Simulation summary

acetone adsorbed on Mo(110), with half a layer of O in threefold hollows (2×1), intact molecule, surface coverage 0.89 nm^-2 by vdW-DF2 -> min. d(O–Mo), adsorbate O to surface Mo 2.27 Å